Task: estimate the rev-vdW-DF2 result for Al(CH3)3* on Al-terminated Al3Ta(110) precovered by N(CH3)2* at 3.6 nm⁻² (1.4 nm² surface supercell) (remark: it may split as it lands).
Answer: d_Al–C of the adsorbed species 1.97 Å